Computed values

| crystal | space group | theory | remark | maximum zone-center phonon frequency (no LO-TO splitting) [cm-1] |
|---|---|---|---|---|
| Ge3S4Te2 | P3m1 | DFT-LDA | without LO-TO splitting | 383 |